First-principles data

adsorbed atomic H on Si-terminated, (112)-oriented tetragonal WSi₂ predosed with F to a coverage of 14.5 × 10¹⁴ atoms/cm² (simulation cell of 1.24 nm² in the surface plane) was studied in rev-vdW-DF2 (remark: the surface itself rearranges; the layer rearranges into a lower form than its reference; the layer has a lower arrangement that the search missed; may include a further rebuilding of the surface), where its minimum bond length from adsorbed-species hydrogen to surface silicon equals 1.62 angstrom and its minimum bond length from adsorbed-species hydrogen to surface tungsten equals 1.90 angstrom.